crystal	space group	case	measured	method	remark	result
C3 Nb1 Ta2	#129	-	-	BLYP	-	enthalpy of formation -0.65 eV atom⁻¹
C1 N3 Nb4	#35	-	-	GGA-PBEsol	-	enthalpy of formation -1.08 eV atom⁻¹
L12 TiPd₃	#221	-	-	HSE	-	minimum optical phonon frequency ω_min at the Γ point (imaginary modes negative) 130.4 cm⁻¹
Ge1 Ni1 Pd1	#129	-	-	rev-vdW-DF2	-	minimum optical phonon frequency ω_min at the Γ point (imaginary modes negative) 89.75 cm⁻¹
ZrMoN	Pmn21	on the lattice of TiMoN	-	GGA-PBEsol	-	calculated band-gap energy 0.00 eV
As1 Sc2 Se1	#59	-	-	PET-OMAD-S (machine-learned potential)	-	isotropic shear modulus μ (Hill approximation) 52.19 GPa; Hill-averaged Young's modulus 130.0 GPa; Hill-averaged Poisson ratio 0.246; longitudinal sound velocity v_l (polycrystalline) 5.495 km s⁻¹; shear sound speed (polycrystalline) 3.191 km s⁻¹; Debye temperature (elastic) 390.0 K
Al3 In2 P4 Sb1	#8	-	-	SCAN	-	calculated lowest direct bandgap 1.640 eV
ordered Sn₀.₅Ge₀.₅C₃	#156	-	-	PET-MAD-S 1.6 (machine-learned potential)	-	minimum optical phonon frequency ω_min at the Γ point (imaginary modes negative) 104.3 cm⁻¹
Ni6 P4 Ti1	#187	-	-	SevenNet-l3i5 (machine-learned potential)	-	enthalpy of formation -0.66 eV atom⁻¹
C6 Hf1 Ta5	#164	-	-	GGA-PBEsol	-	cell volume per atom 11.1 Å^3/atom
Br2 Ca1 H4 Se2	#12	-	-	B3LYP	-	cell volume per atom 28.0 Å^3/atom
In6 S2 Se2 Te5	#12	-	-	r2SCAN+D3(BJ)	without LO-TO splitting	highest-frequency Γ mode without LO–TO splitting 274 cm⁻¹
Ge1 La1 P1 Pd1	#129	-	-	HSE	doubtful: it includes the strain energy of another functional's geometry	enthalpy of formation -1.11 eV atom⁻¹
Ni6 Sn1 Ta1	#123	+2% biaxial strain in the (110) plane	-	r²SCAN	-	cell volume per atom 12.6 Å^3/atom
Nb2 O5	#12	-	Nb2 O5 (phase not stated): formation enthalpy -1903.3 kJ/mol	GGA-PBEsol	-	enthalpy of formation -2.60 eV atom⁻¹
Ti2NbAl5	Pmm2	-	-	MACE-MPA-0 (machine-learned potential)	-	bulk modulus 136 GPa
Au1 Cd1 Cs1 Te2	#67	-	-	HSE	-	cell volume per atom 38.3 Å^3/atom
Th3P4-type Zr₃N₄	-	-2% biaxial strain in the (001) plane	-	Hartree-Fock	-	E_strained − E_unstrained 8.994 meV per atom; mean in-plane stress (negative in compression) -7.186 GPa
Ta2NbWRu2	Cmmm	at 10 GPa	-	r²SCAN	-	minimum optical phonon frequency ω_min at the Γ point (imaginary modes negative) 108.0 cm⁻¹
Co1 Ga3 Ni2	#123	at 8 GPa	-	SevenNet-0 (machine-learned potential)	-	cell volume per atom 11.7 Å^3/atom
Cu2ZnGeS3Te	Cm	-	-	N12	-	bulk modulus 71 GPa
CsLiZnF6	P312	-	-	r²SCAN	-	length of lattice vector a 5.173 angstrom; density 3.581 g/cm^3; mean nearest-neighbour (NN) spacing 2.012 angstrom; shortest Zn–neighbor distance in the first coordination shell 1.888 angstrom; maximum first-shell Zn–neighbour separation r_max 1.888 angstrom
Li3 Zn1	#221	on the lattice of ZnAg3	-	HSE	-	calculated band-gap energy 0.00 eV
Na2 O3 Pd1	#12	-	-	GGA-PBEsol	-	minimum optical phonon frequency ω_min at the Γ point (imaginary modes negative) 131.1 cm⁻¹; mean clamped-ion dielectric constant 6.132; long-wavelength index of refraction (isotropic average) 2.476
kawazulite (Bi₂Te₂Se)	-	+3% uniaxial strain along [1-100]	-	LDA	-	minimum optical phonon frequency ω_min at the Γ point (imaginary modes negative) 41.73 cm⁻¹
S2 Si1	#20	-	-	r2SCAN+D4	-	minimum optical phonon frequency ω_min at the Γ point (imaginary modes negative) -45.47 cm⁻¹; mean clamped-ion dielectric constant 4.913; long-wavelength index of refraction (isotropic average) 2.216
Li1 Nb1 Os1 Si1	#216	-	-	N12	doubtful: the gap is so narrow that the bands may be inverted	hole eff. mass (directional harmonic avg.) 0.483 m_e
MgZr4Zn	P4/mmm	-	-	r²SCAN	doubtful: it relaxed to a cell whose proportions differ from the given one's by over 8%	cell volume per atom 21.9 Å^3/atom
Ca1 Ga4 Zn2	#139	-	-	r²SCAN	-	density 5.804 g/cm^3; mean nearest-neighbour (NN) spacing 2.642 angstrom; length of lattice vector a 7.362 angstrom; unit-cell edge length c 4.748 angstrom; average of the 10 shortest interatomic distances from the Zn site 2.813 angstrom
Cu1 La1 S3 Sn1	#11	+2% biaxial strain in the (001) plane	-	r2SCANh	-	calculated band-gap energy 2.02 eV
Cu4Si	I4/m	+1.5% uniaxial strain along [001]	-	PET-MAD-S 1.6 (machine-learned potential)	-	E_strained − E_unstrained 0.644 meV per atom; σ_uniaxial (tensile > 0) 1.076 GPa
Cr5 Ti1	#12	-	-	GGA-PBEsol	without LO-TO splitting	highest-frequency Γ mode without LO–TO splitting 361 cm⁻¹